When an unsupported monoclinic θ-Al2O3(100) film (C2/m, 6 cation layers) (indexed on a 11.8 × 2.9 × 5.6 Å cell, 2×1 cell, with 1 H2O taken up on each face per 33 Å² cell) is calculated with r2SCAN on r2SCAN+rVV10 geometries (remark: not checked against measurements), the ΔE vs. bulk α phase (R-3c) + free H2O at 0 K is 131.8 meV per cation and the energy of the crystal that it was cut from relative to the bulk α (corundum, R-3c) phase is 54.6 meV per cation.